Simulation summary

crystal, symmetry, system, theory, volume [Å³ per atom]
Mg1 O6 Zn5, Cm, -0.8% biaxial strain in the (001) plane, rigid-ion Morse (force field), 11.6
La1 Nb1 O6 Pb2, Pmm2, -, MACE-MPA-0 (machine-learned potential), 18.2
Au2 Cu1 Sn3, P63/mmc, -0.75% biaxial strain in the (0001) plane, r2SCAN meta-GGA, 21.3
SnSi4Ge5, Cm, -, GFN1-xTB (tight binding), 23.9